Calculated properties

## GeS, 2D sheet, +0.8% uniaxial strain in its plane, at right angles to a shortest lattice vector
HSE06@PBE results
ionization potential: 4.9 eV

## GaIn₃O₆ in R3, #146, +3% shear strain between [11-20] and [0001]
PBE results
remark: doubtful: the differences between the cells may be largely numerical noise or rounding
conduction-band effective mass: 0.15 m_e

## NiCo₂Pd₃Si₃ in Pm, #6
PBEsol results
density of states within about 0.2 eV of the Fermi energy: 0.678 states/eV per atom
spin polarisation near the Fermi level: -22.78 %
largest single-site spin moment (m_max): 0.497 Bohr magnetons

## WMnO4 in Cmmm
PBE results
remark: without LO-TO splitting
highest Γ-point phonon frequency: 673 1/cm
measured: WMnO4 (wolframite, P2/c): highest zone-centre phonon 885 cm⁻¹ (highest Raman-active mode (Ag); infrared modes not listed, Raman spectroscopy)

## MoWSi₄ in Cmmm, #65, +1.5% biaxial strain in the (100) plane
LDA results
cell length a: 4.474 Å
unit-cell parameter b: 7.891 Å
unit cell dimension c: 4.565 Å
mass density: 8.081 g/cm³
average nearest-neighbor distance ⟨dNN⟩: 2.586 Å
min. W–1NN distance: 2.586 Å

## GeSi₂N₄ in Pm, #6, +1.2% biaxial strain in the (100) plane
PBE results
cell length a: 7.772 Å
unit-cell parameter b: 3.021 Å
unit cell dimension c: 7.907 Å
mass density: 3.829 g/cm³
average nearest-neighbor distance ⟨dNN⟩: 1.769 Å
min. N–1NN distance: 1.734 Å

## GaScN₂ in Pna2₁, #33, on the lattice of ScAlN2
HSE06 results
calculated minimum direct band gap: 4.474 eV

## Mn₄MgO₈ in R-3m, #166
WC results
net magnetic moment μ: 0.8 μB/atom

## NiAl2 in Fm-3m, on the lattice of RhAl2
LDA results
net magnetic moment μ: 0.0 μB/atom

## VTiO₃ in R3c, #161, -2% biaxial strain in the (10-10) plane
r²SCAN results
calculated band gap Eg: 0.5 eV

## γ-InSe
HSE06@PBE results
calculated minimum direct band gap: 0.854 eV
measured: smallest direct gap 1.35 eV (rhombohedral)

## SnPb₃O₄ in Imma, #74
r²SCAN results
remark: doubtful: it includes the strain energy of another functional's geometry
E_form: -1.4 eV per atom

## NbZrBa₂O₆ in P4/mmm, #123
SevenNet-l3i5 (machine-learned potential) results
Hill-averaged shear modulus GH: 76.30 GPa
E_Hill: 195.8 GPa
C11: 284.2 GPa
C12: 86.28 GPa
C13: 84.12 GPa
C33: 276.7 GPa

## SrPbZr2O6 in Pmm2, +1.6% biaxial strain in the (010) plane
PBEsol results
remark: doubtful
conduction-band effective mass: 1.31 m_e

## W3MoSe4Te4 in Pm, +2.4% uniaxial strain along [100], other dimensions held
LDA results
hole effective mass mh* harmonically averaged over directions: 1.128 m_e

## Sn₃Si₅ in R3m, #160
PBE results
E_form: 0.1 eV per atom

## cubic Laves phase Al₂Sc, +3% biaxial strain in the (001) plane
WC results
density of states within about 0.2 eV of the Fermi energy: 0.629 states/eV per atom
total energy per atom referenced to zero strain: 20.73 meV/atom
mean in-plane normal stress in the tension-positive convention: 5.778 GPa

## Hf₃W₄Si₅ in Cm, #8
PET-MAD-S 1.6 (machine-learned potential) results
E_form: -0.1 eV per atom

## Cu₃Ba₂ScO₇ in Pmmm, #47
SevenNet-0 (machine-learned potential) results
Hill-averaged shear modulus GH: 45.52 GPa
E_Hill: 118.9 GPa
Poisson's ratio (Hill): 0.305
isotropic aggregate VP: 5.213 km s⁻¹
polycrystalline shear wave velocity: 2.759 km s⁻¹
elastic Debye temperature θD: 387.6 K

## PtSb₂ in Pa-3, #205, on the lattice of AuSb2
LDA results
wavenumber of the lowest-lying optical phonon at the Brillouin zone centre (negative if imaginary): 69.52 1/cm

## ZnMgO₂ in Cm, #8
PBE results
Hill-averaged shear modulus GH: 44.26 GPa
E_Hill: 118.5 GPa
Poisson's ratio (Hill): 0.339
isotropic aggregate VP: 6.639 km s⁻¹
polycrystalline shear wave velocity: 3.279 km s⁻¹

## Pd₅Co₂Fe₃ in C2/m, #12, +1.6% biaxial strain in the (100) plane
PBE results
density of states within about 0.2 eV of the Fermi energy: 0.931 states/eV per atom
spin polarisation near the Fermi level: -69.70 %
largest single-site spin moment (m_max): 3.039 Bohr magnetons
total energy per atom referenced to zero strain: 6.383 meV/atom
mean in-plane normal stress in the tension-positive convention: 4.657 GPa

## Zn₈CdMgO₁₀ in P3m1, #156, -1% uniaxial strain along [1-100]
PBEsol results
volume: 12 A^3/atom

## Au₃Se₂ in P-42₁m, #113
LAK results
calculated band gap Eg: 0.0 eV